DFT results

β-Mo<sub>2</sub>N(001) surface reaction MoF<sub>2</sub>(ad) + H(ad) → MoF(ad) + HF(ad) (Mo/N termination) / optB88-vdW//rev-vdW-DF2 (remark: this method puts whole depositions too far uphill) / reaction energy (each species adsorbed separately): 1.75 eV
amorphous WO<sub>3</sub> with 4.1 × 10¹⁴ OH/cm² (model of W native oxide), reaction O-H* + Ru(tmm)(CO)3 → O-Ru(CO)3(tmm·H)* (Ru(tmm)(CO)3 = tricarbonyl(trimethylenemethane)ruthenium) at a full inhibitor layer of trimethoxy(propyl)silane (bound by Si(nPr)(OMe)3 + H* → SiC5H13O2* + CH4O; 2.0 per nm²), less one molecule per cell,, cell footprint 1.46 nm², gas pressure set to 10 Pa / transition-state theory on optB88-vdW//r2SCAN+rVV10 (remark: not checked against measurements; an unconfirmed saddle; one patch of a glass that a learned potential made; with estimated vibrations) / Arrhenius activation energy of the reaction from the adsorbed state (250 °C): 0.89 eV / log10 of the rate constant of the reaction from the adsorbed state in s⁻¹ (250 °C): 4.1 / log10 of the reverse rate constant in s⁻¹ (250 °C): 7.5 / log10 of the forward rate per site in s⁻¹, ignoring the reverse reaction (250 °C): -0.2
CH<sub>2</sub>C(O)O(ads) → CH<sub>2</sub>CO(ads) + O(ads) on the Cu(111) surface / rev-vdW-DF2 (remark: not checked against measurements) / reaction energy (each species adsorbed separately): 1.06 eV
β-Si<sub>3</sub>N<sub>4</sub>(0001) with 6.0 NH<sub>2</sub>/nm² and 6.0 NH/nm², band of the wag of NH2 bonded to Hf and Si (the lower in wavenumber of 2 such; one mode per cell) at the reacting site after the step N-HfCl3* + NH3 → N-HfCl2(NH2)* + HCl (earlier: HfCl4 binds at N-H and loses Cl as HCl), 1.5 nm² supercell / DFT-PBEsol (remark: such values missed their lab check in r2SCAN+rVV10; the product may have lower forms) / harmonic wavenumber: 845 cm-1
a-InGaZnO (In:Ga:Zn = 1:3:2), Zn atom (bonded to 4 O; 3.69 Å from the defect) at an O vacancy (charge 0; the missing O was bonded to 1 Ga and 3 Zn; nearest metals Zn at 1.4 Å, Ga at 1.6 Å, Zn at 2.0 Å, Zn at 2.0 Å and Ga at 3.1 Å) / DFT-r2SCAN (remark: not checked against measurements; a learned potential made the glass; with the core hole its sign may differ) / initial-state Zn 1s binding-energy shift (relative to its element's mean in the defect-free film): 0.52 eV / initial-state Zn 1s binding-energy shift (relative to the same atom without the defect): -0.03 eV
cubic CaF<sub>2</sub>, O atom occupying a F lattice site adjacent to H at an interstitial site, charge 0, atom: F with 4 Ca at 2.33 to 2.43 Å and 1 O at 2.69 Å, 2.3 Å from the defect / DFT-r2SCAN / Bader charge of F (ground state): -0.85 e / change in the Bader charge of F (from the perfect crystal): 0.00 e
gaseous W(OMe)3, name: trimethoxotungsten / r2SCAN-D4//ωB97X-D3(BJ) / electronic energy of the quartet relative to the doublet: 0.09 eV
fluorinated α-Al<sub>2</sub>O<sub>3</sub>(0001) with 10.2×10¹⁴ F/cm², reaction Al* + 3 F* + 2 CO(g) → Al vacancy + AlF3(CO)2(g) at a top Al atom (originally bonded to 3 F and 3 O), reconstructed surface, 1.37 nm² cell / ωB97M-V//r2SCAN+rVV10 (remark: not checked against measurements; the starting site has a lower form; the surface has many rebuilt forms, and lower ones may exist) / overall reaction energy per atom removed: 3.61 eV
Si-N bond breaking by H2O (H<sub>3</sub>PO<sub>4</sub>-assisted, aqueous, Si3N4 cluster model Si(NH<sub>2</sub>)F<sub>2</sub>-NH<sub>2</sub>), plus 3 explicit H2O, etchant conc. 1 M, proceeding associatively / ωB97M-V/C-PCM//B3LYP-D4 (remark: this method missed its lab check) / Gibbs energy of the reactant complex relative to the separated reactants (25 °C): 24.0 kJ/mol / Gibbs energy of the first transition state relative to the separated reactants (Si-O forms and H transfer, 25 °C): 29.5 kJ/mol / Gibbs energy of the first intermediate relative to the separated reactants (adduct, 25 °C): 4.6 kJ/mol / Gibbs energy of the second transition state relative to the separated reactants (H transfer, 25 °C): -2.4 kJ/mol / Gibbs energy of the second intermediate relative to the separated reactants (adduct, 25 °C): -46.4 kJ/mol / Gibbs energy of the third transition state relative to the separated reactants (Si-O forms, 25 °C): -25.6 kJ/mol
MoCl<sub>5</sub> adsorbate on Mo(111) / RPBE//rev-vdW-DF2 (remark: the same calculation in rev-vdW-DF2 missed its lab check on binding energies; some starts fell apart, so it may be short-lived) / harmonic free energy of adsorption at 10 Pa (200 °C): -3.52 eV / harmonic free energy of adsorption at 10 Pa (300 °C): -3.23 eV / harmonic free energy of adsorption at 10 Pa (400 °C): -2.95 eV
gaseous Ir(PF3)4, name: tetrakis(trifluorophosphine)iridium / ωB97M-V//ωB97X-D3(BJ) / Ir 5d share of the extra electron's orbital in the relaxed anion: 40 % / P 3p share of the extra electron's orbital in the relaxed anion: 27 % / P 3s share of the extra electron's orbital in the relaxed anion: 14 % / F 2p share of the extra electron's orbital in the relaxed anion: 11 % / share of the extra electron's orbital in the relaxed anion that lies outside the free atoms' occupied shells: 7 % / root-mean-square radius of the extra electron's orbital in the relaxed anion: 1.9 Å
gas-phase reaction HfCl4 + Si(OSiH3)3 → HfCl3 + SiCl(OSiH3)3, second reactant: a molecular model of an E′ centre, which is a threefold Si with an unpaired electron; surface modeled: silica / r2SCAN-D4//ωB97X-D3(BJ) (remark: not checked against measurements; strong spin-orbit coupling is left out) / reaction enthalpy at 298 K: 11.0 kJ/mol
zircon-type HfSiO<sub>4</sub>, missing Si atom, charge +1, spin 3/2, about Cs symmetry, nucleus: O with 2 Hf at 2.06 to 2.12 Å and 1 O at 2.19 Å, with the most spin / DFT-HSE06 (remark: this charge is never the stable one; a lower, rearranged state exists; the state is in doubt; the ground state is unsure) / principal ¹⁷O hyperfine value (smallest in size): 24.4 MHz / principal ¹⁷O hyperfine value (middle in size): 24.9 MHz / principal ¹⁷O hyperfine value (largest in size): -104 MHz / core-polarization part of the isotropic ¹⁷O hyperfine coupling: 36.7 MHz
amorphous oxide of Ga and Zn in the atomic ratio 1:1, O atom (bonded to 1 Ga and 2 Zn; 3.19 Å from the defect) at interstitial H (charge +1; as a hydroxyl; nearest metals Zn at 2.4 Å, Zn at 2.4 Å, Zn at 2.5 Å, Ga at 2.6 Å and Ga at 2.7 Å) / DFT-r2SCAN (remark: such values missed their lab check; a learned potential made the glass; includes a lasting rearrangement of the glass) / quadrupole coupling C_Q of ¹⁷O: 5.62 MHz / field-gradient asymmetry η: 0.21
gas-phase reaction VEtCl3 → VCl3 + Et / ωB97M-V//PBE0-D3(BJ) (remark: unsure, as CCSD(T) disagrees) / bond dissociation enthalpy at 298 K: 154.9 kJ/mol / Gibbs energy of reaction at 298 K and 1 bar: 101 kJ/mol / Gibbs energy of reaction at 500 K and 1 bar: 64 kJ/mol / Gibbs energy of reaction at 700 K and 1 bar: 28 kJ/mol
gas-phase reaction Zr(NMe2)4(PH3) → Zr(NMe2)4 + PH3 / CCSD(T)//PBE0-D3(BJ) (remark: not checked against measurements) / bond dissociation enthalpy at 298 K: 17.4 kJ/mol
reaction 3/2 Mo(s) + MoOCl4(g) → 2 MoCl2(s) + 1/2 MoO2(s) / optB88-vdW//rev-vdW-DF2 (remark: this method missed its lab check, putting depositions too far uphill) / electronic reaction energy: -3.24 eV / reaction free energy with each gas at 1 bar (200 °C): -2.06 eV / reaction free energy with each gas at 1 bar (300 °C): -1.83 eV / reaction free energy with each gas at 1 bar (400 °C): -1.60 eV
aqueous-phase Si–N bond cleavage by H2O in the silicon nitride model cluster Si(NH<sub>2</sub>)<sub>2</sub>F-NHSiH<sub>3</sub>, 1 further explicit water, in pure water, associative path / ωB97M-V/SMD//B3LYP-D4 (remark: this method missed its lab check; ωB97M-V's Si-N barriers are far below those from measured etch rates) / Gibbs energy barrier at 25 °C (largest rise from the reactants or any minimum reached first): 74.1 kJ/mol / log10 of the Eyring rate per bond in s⁻¹ (25 °C, in pure water): -0.2
CH<sub>3</sub>CHNCH<sub>3</sub>(a) → CH<sub>3</sub>CNCH<sub>3</sub>(a) + H(a) on the Al-terminated (001) face of θ-CuAl<sub>2</sub> / rev-vdW-DF2 / C-H distance in the transition state (breaking bond): 1.58 Å / magnitude of the transition state's imaginary frequency (rigid slab): 511 cm-1 / net Bader charge on the adsorbate in the transition state: -1.57 e / zero-point correction to the forward barrier: -0.16 eV
amorphous HfO2 between TaN(001) electrodes with 4.8 more O per nm², O atom (bonded to 4 Hf at 2.14 to 2.33 Å; 4.2 Å into the amorphous HfO2 from the electrode's outer plane) in a stack / r2SCAN ΔSCF (remark: atoms' shifts narrowly missed their lab check; one small model of the interface; the stack has a lower, rebuilt form; the oxide's binding energies are probably too high) / core-level O 1s binding energy (from the Fermi level, calibrated to one measured line): 531.19 eV
gas-phase reaction Zr(NMe2)3(OiPr) → Zr(NMe2)3 + OiPr / a collision-limit estimate on PBE0-D3(BJ) (remark: not checked against measurements) / log10 of an upper bound on the high-pressure rate constant in s⁻¹ (200 °C): -32.9 / log10 of an upper bound on the high-pressure rate constant in s⁻¹ (300 °C): -23.8 / log10 of an upper bound on the high-pressure rate constant in s⁻¹ (400 °C): -17.4
gaseous In(NHMe)⁺, doublet, cation of: (methylamido)indium / ωB97X-D3(BJ) / In-N distance: 2.469 Å
alpha-GeTe, Si at an interstitial site, Δμ<sub>i</sub> = 0 for all elements, relative to the elemental phases / DFT-HSE06 (remark: a lower state may be missing; not checked against measurements) / formation energy with Fermi level in mid gap: 2.45 eV / most stable charge with Fermi level in mid gap: -1 e / formation energy with Fermi level at valence band top (charge +2): 2.02 eV / formation energy with Fermi level at valence band top (charge -1): 2.81 eV / formation energy with Fermi level at valence band top (charge -2): 3.30 eV
metathesis reaction RhCl(CO)<sub>2</sub> + SiH<sub>2</sub>Cl<sub>2</sub> → RhH(CO)<sub>2</sub> + SiHCl<sub>3</sub> in the gas phase / transition-state theory with Eckart tunneling on ωB97M-V//ωB97X-D3(BJ) (remark: not checked against measurements; overstated, as the saddle lies below the reactants) / log10 of the reaction probability per collision (100 °C, high-pressure limit): 0.0 / log10 of the reaction probability per collision (200 °C, high-pressure limit): -0.4 / log10 of the reaction probability per collision (300 °C, high-pressure limit): -1.1 / log10 of the reaction probability per collision (400 °C, high-pressure limit): -1.8
amorphous InGaZnO<sub>4</sub> cooled from the melt at 270 K/ps, In atom (bonded to 5 O; 3.19 Å from the defect) at interstitial H (charge -1; as a hydroxyl; nearest metals Zn at 2.5 Å, In at 2.5 Å, In at 2.7 Å, Zn at 2.7 Å and Zn at 2.8 Å) / DFT-r2SCAN (remark: not checked against measurements; a learned potential made the glass; the structure isn't a minimum in HSE06; it may ionize in a larger cell; metals trap two of the electrons, and in HSE06 such forms are almost never as stable as charge +1; includes a lasting rearrangement of the glass; without the cell's charged background, about 0.2 eV higher per unit of positive charge; with the core hole its sign may differ) / initial-state In 1s binding-energy shift (relative to its element's mean in the defect-free film): -0.55 eV / initial-state In 1s binding-energy shift (relative to the same atom without the defect): -0.25 eV
dissociation of adsorbed SiI into adsorbed I and adsorbed Si on the Si-terminated Mo<sub>3</sub>Si(110) surface / RPBE//rev-vdW-DF2 (remark: the saddle has no imaginary mode on a rigid slab; the saddle is mainly another motion than the bond's breaking) / activation barrier from the adsorbed reactant: 0.28 eV
decomposition of adsorbed CH<sub>2</sub>OH to adsorbed CH<sub>2</sub> and adsorbed OH on the W(110) surface / r2SCAN+rVV10//rev-vdW-DF2 (remark: the same calculation in rev-vdW-DF2 missed its lab check) / activation barrier from the adsorbed reactant: 0.21 eV
GaN, Sn atom occupying a Ga lattice site adjacent to a missing Ga atom, total magnetic moment 1 μB for q = -1 and 0 μB for q = -2 / DFT-HSE06 (remark: such values missed their lab check) / emission width at 0 K (electron capture at charge -1): 0.43 eV
reaction Ti(CH3CH(CH3)O)4(NH)* → Ti(CH3CH(CH3)OH)(CH3CH(CH3)O)3N* on N/Ti-terminated TiN(100) / rev-vdW-DF2 (remark: this method missed its lab check) / activation barrier from the adsorbed reactant: 1.38 eV
α-cristobalite SiO<sub>2</sub>(101) surface with 4.9 Si-H groups per nm², reaction aniline → NHPh* + H* (by N-H scission, opening one of the surface's Si-O bonds), cell footprint 1.63 nm², gas pressure set to 10 Pa / transition-state theory on ωB97M-V//r2SCAN+rVV10 (remark: r2SCAN+rVV10 missed its lab check on sticking probabilities; the product can fall back, so it assumes a further step that takes 1 s; with estimated vibrations) / log10 of the net rate per site in s⁻¹, ignoring competing reactions (150 °C): -24.4 / log10 of the net rate per site in s⁻¹, ignoring competing reactions (250 °C): -22.4 / log10 of the net rate per site in s⁻¹, ignoring competing reactions (350 °C): -21.0 / log10 of the net rate per site in s⁻¹, ignoring competing reactions (450 °C): -19.9
WC [#187], unsupported 1.26-nm-thick nanosheet with (10-10) faces, made, 10-atomic-layer slab, asymmetrically terminated, topmost layer C, 300 K, J ∥ [0001] / RPBE on rescaled r2SCAN geometries (remark: not checked against measurements; functionals differ widely on its moments) / ballistic conductance per width: 10.2 G₀/nm / ballistic conductance per cross-sectional area: 0.624 ×10¹⁵ S/m² / ratio to the bulk's ballistic conductance per area: 2.73 / ratio to the bulk's conductivity (at the same constant relaxation time): 2.13 / share of the ballistic conductance in the better-conducting spin channel: 51 %
gas-phase reaction MoOCl4 + Si(OCH3)(OSiH3)3 → MoO(CH3O)Cl3 + SiCl(OSiH3)3, second reactant: a molecular model of a methoxy group; surface modeled: silica / transition-state theory with Eckart tunneling on r2SCAN-D4//ωB97X-D3(BJ) (remark: not checked against measurements) / log10 of the rate constant in cm³ molecule⁻¹ s⁻¹ (100 °C, high-pressure limit): -25.0 / log10 of the rate constant in cm³ molecule⁻¹ s⁻¹ (200 °C, high-pressure limit): -23.4 / log10 of the rate constant in cm³ molecule⁻¹ s⁻¹ (300 °C, high-pressure limit): -22.2 / log10 of the rate constant in cm³ molecule⁻¹ s⁻¹ (400 °C, high-pressure limit): -21.4